ωB97X-D3(BJ) predicts that the transition state of the gas-phase oxidative addition Ir(acac)(CO)2 + PH3 → IrH(acac)(PH2)(CO)2 (singlet path; acac: acetylacetonate) has a breaking P–H bond length of 1.61 Å, an order of the breaking phosphorus-hydrogen bond from Mayer analysis of 0.65, a forming Ir–P bond length of 2.61 Å, a MBO of the forming Ir–P bond of 0.43, a forming Ir–H bond length of 1.74 Å and a MBO of the forming Ir–H bond of 0.36.
ωB97X-D3(BJ) predicts that the gas-phase oxidative-addition TS for Rh(CH₂CHCH₂)(CO)₂ + PH₃ → RhH(CH₂CHCH₂)(PH₂)(CO)₂ (on the singlet surface) has a breaking P–H bond length of 1.50 Å, an order of the breaking phosphorus-hydrogen bond from Mayer analysis of 0.74, a forming Rh–P bond length of 2.61 Å, a MBO of the forming Rh–P bond of 0.39, a forming Rh–H bond length of 1.86 Å and a MBO of the forming Rh–H bond of 0.24.
ωB97X-D3(BJ) predicts that the reactant complex of the gas-phase oxidative addition Rh(EtCp) + PH3 → RhH(EtCp)(PH2) (triplet state) has a r_P–H (bond cleaved in the reaction) of 1.41 Å, a Mayer bond order of the P–H bond broken in the reaction of 0.94, a Rh–P distance (bond formed in the reaction) of 2.25 Å, a Mayer bond order (MBO) of the Rh–P bond created during the reaction of 0.87, a Rh–H distance (bond formed in the reaction) of 3.14 Å and a Mayer bond order (MBO) of the Rh–H bond created during the reaction of 0.00.